With r²SCAN+D4, we obtain for the (001) surface of LaSF (P4/nmm) a surface formation energy of 0.70 J/m².
Calculations on the (11-1) surface of LaThB2C2 (P2/m) with r2SCAN meta-GGA yield a surface formation energy of 0.90 J/m².
Calculations on a (100) slab of Y₆Th₂N₇ (Fm-3m) with r²SCAN+rVV10 yield a surface formation energy of 1.32 J/m².
Calculations on a (100) slab of NaCl-type ThSb with r2SCAN meta-GGA yield a surface formation energy of 0.66 J/m².
Calculations on the (0001) surface of Hf2Se (P63/mmc) with r²SCAN+rVV10 yield a surface formation energy of 1.52 J/m².
With r²SCAN+rVV10, we obtain for a (001) slab of Ir₄Cd₂B₃ (Amm2) a surface formation energy of 0.97 J/m².
Calculations on a (111) slab of rock-salt VH with r²SCAN+rVV10 yield a surface formation energy of 2.27 J/m².
With r²SCAN+rVV10, we obtain for the (0001) surface of CsIrPtGe3 (P3m1) (another cut) a surface formation energy of 0.62 J/m².
With r2SCAN meta-GGA, we obtain for a (013) slab of Ba₂AuGa (Amm2) a surface formation energy of 0.54 J/m².
With DFT (PBE), we obtain for a (110) slab of Th₃Sn (Pm-3n) a surface formation energy of 0.95 J/m².
Calculations on the (11-21) surface of Nb3Os2CuSn3 (P-62m) with r2SCAN meta-GGA yield a surface formation energy of 1.15 J/m².
With r²SCAN+rVV10, we obtain for a (11-20) slab of BaAuH (P6₃/mmc) a surface formation energy of 0.53 J/m².
Calculations on a (20-1) slab of AuInCl₆ (C2) with r²SCAN+rVV10 yield a surface formation energy of 0.25 J/m².
With r²SCAN+rVV10, we obtain for the (101) surface of rammelsbergite (NiAs2) (Pnnm) (no spin) a surface formation energy of 0.94 J/m².
With DFT (PBE), we obtain for the (001) surface of CsLu2In8 (P4/mmm) (another cut) a surface formation energy of 0.31 J/m².
With r2SCAN meta-GGA, we obtain for a (101) slab of LaThN₂ (I4₁/amd) a surface formation energy of 1.14 J/m².
With r2SCAN meta-GGA, we obtain for a (001) slab of Th₃Rh₂B₂C₃ (I4/mmm) a surface formation energy of 1.25 J/m².
With r²SCAN+rVV10, we obtain for a (110) slab of Zr₂WPd (Fm-3m) a surface formation energy of 2.35 J/m².
Calculations on a (100) slab of AcPt₂Ge₂ (I4/mmm) with r2SCAN meta-GGA yield a surface formation energy of 1.09 J/m².
With DFT (PBE), we obtain for a (111) slab of γ′-Ni₃Al (Pm-3m) a surface formation energy of 1.88 J/m².
With r2SCAN meta-GGA, we obtain for a (11-1) slab of ScBeAlC₂ (P2/m) a surface formation energy of 1.55 J/m².
Calculations on a (301) slab of Y₂MgNi₂ (P4/mbm) (no spin) with r2SCAN meta-GGA yield a surface formation energy of 1.24 J/m².
Calculations on a (010) slab of Na₃Ca₂BiO₆ (Fddd) with r²SCAN+rVV10 yield a surface formation energy of 0.89 J/m².
Calculations on a (100) slab of AcRhSi₃ (I4mm) with r2SCAN meta-GGA yield a surface formation energy of 1.14 J/m².
Calculations on the (110) surface of La2Sb3Te (P-4m2) (another cut) with r²SCAN+rVV10 yield a surface formation energy of 0.72 J/m².
Calculations on the (101) surface of LaPd2Ge (Pnma) with r²SCAN+rVV10 yield a surface formation energy of 1.29 J/m².
With r2SCAN meta-GGA, we obtain for a (100) slab of TaSbO₅ (P-1) a surface formation energy of 1.08 J/m².
Calculations on the (001) surface of NaHf4Os3Au2 (P4/mmm) (another cut) with r2SCAN meta-GGA yield a surface formation energy of 0.76 J/m².
With r²SCAN+rVV10, we obtain for a (01-12) slab of CaZrO₃ (R-3) a surface formation energy of 1.35 J/m².
Calculations on a (10-11) slab of CaAcSi (P6₃/mmc) with r2SCAN meta-GGA yield a surface formation energy of 0.69 J/m².
With r²SCAN+rVV10, we obtain for a (102) slab of YCuOSe (P4/nmm) a surface formation energy of 0.86 J/m².
Calculations on a (0001) slab of LiBC (P6₃/mmc) with r2SCAN meta-GGA yield a surface formation energy of 1.25 J/m².